Simulation summary

With DFT-r2SCAN, we obtain for Ni_Si in Si-I (in its lowest form at each charge) (remark: the spin is unsure) a relaxation volume (charge 0) of -8.1 Å³, a slope of the formation energy with tensile biaxial strain in the (001) plane (charge 0, minimum over orientations) of -16 meV/%, a slope of the formation energy with tensile biaxial strain in the (001) plane (charge 0, maximum over orientations) of 205 meV/%, a slope of the formation energy with tensile strain under uniaxial stress along [110] (charge 0, minimum over orientations) of -47 meV/% and a slope of the formation energy with tensile strain under uniaxial stress along [110] (charge 0, maximum over orientations) of 96 meV/%.

Calculations on Ca_i in o-HfO2 [Pca2_1, no. 29] (in the lowest form on its migration path) with DFT-r2SCAN (remark: depends on the cell's size; a rival form or path lies close; not checked against measurements) yield a relaxation volume (charge +2, Fermi level at the valence band top) of 20.1 Å³ and a relaxation volume (charge +2, Fermi level at the conduction band bottom) of 23.7 Å³.

Calculations on B_C–H_i in 4H-CSi (in its lowest form at each charge) with DFT-r2SCAN (remark: the pair may not be bound; not checked against measurements) yield a relaxation volume (charge -2, Fermi level at the valence band top) of 8.4 Å³, a relaxation volume (charge -2, Fermi level at the conduction band bottom) of 7.7 Å³, a slope of the formation energy with tensile biaxial strain in the (001) plane (charge -2, Fermi level at the valence band top) of -119 meV/%, a slope of the formation energy with tensile strain under uniaxial stress along [100] (charge -2, Fermi level at the valence band top, minimum over orientations) of -55 meV/% and a slope of the formation energy with tensile strain under uniaxial stress along [100] (charge -2, Fermi level at the valence band top, maximum over orientations) of -33 meV/%.

With DD-r²SCAN, we obtain for P_O in sapphire (Al2O3) (in its lowest form at each charge) (remark: not checked against measurements) a relaxation volume (charge 0) of 16.3 Å³.